Q: What does r2SCAN give for LuAl3S6 (space group R3)?
A: The calculated lowest direct bandgap is 2.90 eV and the calculated E_gap with SO coupling is 2.63 eV.

Q: What does HSE06 give for Li6 Ni1 O7 Sc2 (space group P-1)?
A: The calculated lowest direct bandgap is 4.43 eV.

Q: What does HSE06 give for Al4 C4 Th1 (space group P-3m1)?
A: The calculated lowest direct bandgap is 0.98 eV.

Task: estimate the HSE06 result for K5InSe4 (space group Pmn21).
Answer: calculated lowest direct bandgap 2.91 eV

Q: What does HSE06 give for tetragonal PbTiO3 (space group P4mm)?
A: The calculated lowest direct bandgap is 3.96 eV, the calculated E_gap with SO coupling is 3.19 eV, the calculated density is 7.41 g/cm3 and the energy above the lowest-energy combination of other phases is -15 meV per atom.
In experiments on PbTiO3 (P4mm), the density is 7.9 g/cm³ (single crystal).

Q: What does HSE06 give for S4 Sb1 Tl1 (space group Pcca)?
A: The calculated lowest direct bandgap is 1.22 eV.

Task: estimate the r²SCANh result for Cu4HfSe4 (space group R3m).
Answer: calculated lowest direct bandgap 0.67 eV, calculated density 6.57 g/cm3 and energy above the lowest-energy combination of other phases 34 meV per atom

Task: estimate the HSE06 result for ZnSiO3 (space group P21).
Answer: calculated lowest direct bandgap 5.52 eV

Q: What does HSE06 give for Ca1 Hg1 Sn1 Sr1 (space group P4/nmm)?
A: The calculated lowest direct bandgap is 0.50 eV.

Task: estimate the HSE06 result for Sr4Sn3O10 (space group I4/mmm).
Answer: calculated lowest direct bandgap 4.10 eV

Q: What does HSE06 give for Ac2 O4 Sr1 (space group I-42d)?
A: The calculated lowest direct bandgap is 5.41 eV and the calculated E_gap with SO coupling is 5.28 eV.

Task: estimate the HSE06 result for As1 Bi2 S2 (space group C2/m).
Answer: calculated lowest direct bandgap 0.63 eV

Task: estimate the HSE06+D3 result for B1 H2 N1 O1 (space group P2_1).
Answer: calculated lowest direct bandgap 6.70 eV and calculated density 1.72 g/cm3

Q: What does HSE06 give for Ga1 I6 K3 (space group Cmc2_1)?
A: The calculated lowest direct bandgap is 2.90 eV and the calculated E_gap with SO coupling is 2.67 eV.

Task: estimate the HSE06 result for P4 Sn2 Te1 Zn3 (space group I-4m2).
Answer: calculated lowest direct bandgap 1.25 eV

Task: estimate the HSE06 result for 4H-SiC.
Answer: calculated lowest direct bandgap 4.37 eV
In experiments on SiC (cubic, F-43m), the smallest direct gap is 6.0 eV (300 K).

Q: What does HSE06 give for Cs3(P2O2F10)(PF6) (space group P-1)?
A: The calculated lowest direct bandgap is 6.63 eV.

Q: What does HSE06 give for Mg3 Mo1 N4 (space group I-42m)?
A: The calculated lowest direct bandgap is 3.92 eV, the calculated density is 3.65 g/cm3 and the energy above the lowest-energy combination of other phases is 40 meV per atom.

Task: estimate the HSE06 result for F1 Nb3 O7 (space group Cmm2).
Answer: calculated lowest direct bandgap 3.36 eV, calculated density 5.02 g/cm3 and energy above the lowest-energy combination of other phases 67 meV per atom
Experiment gives F1 Nb3 O7 (orthorhombic, Cmmm) a density of 4.37 g/cm³ (calculated from X-ray cell).

Task: estimate the HSE06 result for Ba2 Hf3 O8 (space group C2/m).
Answer: calculated lowest direct bandgap 5.77 eV

Task: estimate the HSE06 result for O2 S1 Y2 (space group P6_3/mmc).
Answer: calculated lowest direct bandgap 4.11 eV, calculated density 4.90 g/cm3 and energy above the lowest-energy combination of other phases 11 meV per atom
In the lab, O2 S1 Y2 (hexagonal, P-3m1) shows a density of 4.9 g/cm³.

Q: What does r2SCAN give for Ca1 O6 Ta2 (space group C2/m)?
A: The calculated lowest direct bandgap is 4.76 eV.

Task: estimate the HSE06 result for Ge1 O4 Ti1 (space group I-4).
Answer: calculated lowest direct bandgap 6.36 eV, calculated E_gap with SO coupling 6.18 eV, calculated density 2.39 g/cm3 and energy above the lowest-energy combination of other phases 36 meV per atom

Task: estimate the HSE06 result for Ge1 O25 Ta8 Te1 (space group I-4).
Answer: calculated lowest direct bandgap 3.89 eV, calculated density 7.30 g/cm3 and energy above the lowest-energy combination of other phases -4 meV per atom

Task: estimate the HSE06 result for Li2 Mo2 O9 Zn2 (space group P-3c1).
Answer: calculated lowest direct bandgap 3.57 eV, calculated E_gap with SO coupling 3.54 eV, calculated density 5.12 g/cm3 and energy above the lowest-energy combination of other phases 126 meV per atom

Task: estimate the r2SCAN result for Ca3 Cd1 O4 (space group I4/mmm).
Answer: calculated lowest direct bandgap 3.15 eV

Task: estimate the HSE06 result for Ag1 Cu2 Ta1 Te4 (space group P-42m).
Answer: calculated lowest direct bandgap 2.25 eV

Task: estimate the HSE06 result for O2 Rb2 (space group Immm).
Answer: calculated lowest direct bandgap 3.48 eV and calculated E_gap with SO coupling 3.40 eV

Q: What does r²SCAN+U give for Cu2 Ni1 O4 Ti1 (space group C2/m)?
A: The calculated lowest direct bandgap is 1.58 eV.

Q: What does HSE06 give for Ba2Ge3O8 (space group P-3)?
A: The calculated lowest direct bandgap is 5.28 eV.

Task: estimate the HSE06 result for Pb2Te7O16 (space group P3).
Answer: calculated lowest direct bandgap 4.47 eV and calculated density 5.09 g/cm3

Task: estimate the HSE06 result for Zn6(BF4)2As3F (space group P31m).
Answer: calculated lowest direct bandgap 1.72 eV and calculated E_gap with SO coupling 1.62 eV